According to LAK on r2SCAN geometries, an O atom (bonded to 4 In at 2.15 to 2.23 Å) in a-In–Ga–Zn–O with cation ratio In:Ga:Zn = 10:1:1 (defect-free, quenched sample 1) (remark: such values missed their lab check; a learned potential made the glass; the sign means little, as η is near 1) has a ¹⁷O C_Q of 1.70 MHz. At the DFT (r2SCAN) level, an O atom (bonded to 1 In, 1 Ga and 1 Zn; 3.94 Å from the defect) at an O vacancy (charge 0; the missing O was bonded to 3 In and 1 Ga; nearest metals In at 2.2 Å, Ga at 2.2 Å, In at 2.4 Å, In at 2.8 Å and In at 3.0 Å) in amorphous InGaZnO4 of low density (5.53 g/cm³) (remark: such values missed their lab check; a learned potential made the glass) shows a ¹⁷O C_Q of 4.89 MHz and an electric field gradient asymmetry parameter of 0.17. According to LAK on r2SCAN geometries, an O atom (bonded to 2 In and 2 Ga at 1.97 to 2.22 Å) in a-In–Ga–Zn–O with cation ratio In:Ga:Zn = 2:3:1 (defect-free, quenched sample 2) (remark: such values missed their lab check; a learned potential made the glass; the sign means little, as η is near 1) has a ¹⁷O C_Q of -2.17 MHz. At the LAK on r2SCAN geometries level, an O atom (bonded to 1 In, 1 Ga and 2 Zn at 1.89 to 2.18 Å) in amorphous In-Ga-Zn oxide (In:Ga:Zn = 1:1:2) (defect-free, quenched sample 4) (remark: such values missed their lab check; a learned potential made the glass) shows a ¹⁷O C_Q of 1.85 MHz. At the HSE06 on r2SCAN geometries level, an O atom (bonded to 2 In, 1 Ga and 1 Zn; 2.87 Å from the defect) at an O vacancy (charge +2; the missing O was bonded to 2 In and 2 Zn; nearest metals Zn at 1.9 Å, In at 2.2 Å, In at 2.3 Å, Zn at 2.5 Å and In at 3.6 Å) in amorphous In-Ga-Zn oxide (In:Ga:Zn = 3:1:2) (remark: such values missed their lab check; a learned potential made the glass) shows a ¹⁷O C_Q of -1.67 MHz. At the HSE06 on r2SCAN geometries level, an O atom (bonded to 1 In and 3 Zn; 2.38 Å from the defect) at interstitial H (charge +1; as a hydroxyl; nearest metals Ga at 2.4 Å, Zn at 2.5 Å, Zn at 2.8 Å, Zn at 2.9 Å and Zn at 2.9 Å) in a-In–Ga–Zn–O with cation ratio In:Ga:Zn = 1:3:2 (remark: such values missed their lab check; a learned potential made the glass; the sign means little, as η is near 1) shows a ¹⁷O C_Q of 1.93 MHz. According to DFT (r2SCAN), an O atom (bonded to 1 Ga and 3 Zn; 2.99 Å from the defect) at an O vacancy holding one H (charge -1; as H on metal; the missing O was bonded to 1 Ga and 3 Zn; nearest metals Ga at 1.7 Å, Zn at 2.0 Å, Zn at 2.5 Å, Zn at 2.6 Å and Zn at 3.3 Å) in a-In–Ga–Zn–O with cation ratio In:Ga:Zn = 1:1:4 (remark: such values missed their lab check; a learned potential made the glass; it may ionize in a larger cell; metals trap two of the electrons, and in HSE06 such forms are almost never as stable as charge +1; includes a lasting rearrangement of the glass) has a ¹⁷O C_Q of 2.87 MHz and an electric field gradient asymmetry parameter of 0.82. At the HSE06 on r2SCAN geometries level, an O atom (bonded to 2 In and 1 Zn; 3.05 Å from the defect) at an O vacancy (charge 0; the missing O was bonded to 2 In and 2 Zn; nearest metals In at 2.1 Å, Zn at 2.1 Å, Zn at 2.6 Å, In at 3.2 Å and In at 3.5 Å) in a-In–Ga–Zn–O with cation ratio In:Ga:Zn = 4:2:3 (remark: such values missed their lab check; a learned potential made the glass; it may ionize in a larger cell; includes a lasting rearrangement of the glass) shows a ¹⁷O C_Q of -5.01 MHz.